[r2SCAN+U] MnNa5O4 (Pmn21, no. 31): mean Bader charge (Na) = 0.84 e, mean Bader charge (Mn) = 1.59 e, mean Bader charge (O) = -1.45 e
[r²SCAN] vuagnatite (CaAlSiO5H): bulk modulus = 146 GPa
[r²SCAN] ZnZrGe2 (P4/nmm, no. 129): mean interband ε2 from 800 to 2500 nm = 38
[r²SCAN] AgRu2Y6 (Immm, no. 71): states at the Fermi level = 0.86 per eV per atom
[r²SCAN] ordered Zr0.6Ti0.4 (C2/c, no. 15): interband ε2 (0.5 eV) = 65, interband ε2 (0.75 eV) = 70, interband ε2 (1 eV) = 51, interband ε2 (1.25 eV) = 41, interband ε2 (1.5 eV) = 35, interband ε2 (2 eV) = 27
[r²SCAN] Al2NiZr3C (Fd-3m, no. 227): shear modulus = 107 GPa, Young's modulus = 261 GPa, Poisson ratio = 0.22, density = 5.95 g/cm³, hydrostatic bulk modulus = 155 GPa, universal anisotropy index = 0.00
[r²SCAN] TiZr2Se4 (C2/m, no. 12): largest spin moment within a sphere = 0.97 μB
[r²SCAN] Zn2Ca2Ge3 (Cmcm, no. 63): absorption of a small sphere in water (400 to 700 nm) = 11 μm²/μm³, absorption of a small sphere in water (700 to 1350 nm) = 5.4 μm²/μm³
[r²SCAN] Pt5Mo (Cmmm, no. 65): permittivity at 633 nm (ε1) = -14, permittivity at 633 nm (ε2) = 43
[r²SCAN] CuRbHF6 (P1, no. 1): hole mass (at 5° from [1−10]) = 14 m_e
[r²SCAN] TcLa2O6 (P21/c, no. 14): energy of formation = -2.8 eV per atom
[r2SCAN+rVV10] LaYAsS (R3m): states at the Fermi level = 0.33 per eV per atom